1. a-InGaZnO$_4$ model prepared by cooling at 3 K/ps, Zn atom (bonded to 4 O at 1.86 to 2.12 Å), undefected host, quenched structure no. 1: HSE06 on r²SCAN geometries (remark: such values missed their lab check; a learned potential made the glass) C_Q (e²qQ/h) of ⁶⁷Zn 33.2 MHz
2. a-In-Zn-O (cation ratio In:Zn = 1:3), Zn atom (bonded to 4 O at 1.97 to 2.04 Å), undefected host, quenched structure no. 1: HSE06 on r²SCAN geometries (remark: such values missed their lab check; a learned potential made the glass; the sign means little, as η is near 1) C_Q (e²qQ/h) of ⁶⁷Zn 14.2 MHz